{"formula": "orthorhombic TaAlRu", "sg": "Pmma", "xc": "PBEsol", "bulk modulus [GPa]": 195}